Computed values

Q: What does GGA-PBEsol give for Ta4CN3 in P-3m1?
A: The net magnetic moment μ is 0.00 μ_B/atom.

Q: What does HSE06, on the structure from r2SCAN+U, of the electrons alone, at long wavelengths give for Na4Cu2TiSnO8 in P-1?
A: The refractive index is 1.944 and the Δn is 0.368.

Task: estimate the HSE result for RaTaNbSe4 in Pbcm.
Answer: calculated direct gap Eg^dir 1.00 eV, D_calc 7.57 g/cm3 and energy relative to competing phases 12 meV per atom

Q: What does r²SCAN give for Hf7Cu10 in Cmce?
A: The cell volume per atom is 15.6 A^3/atom.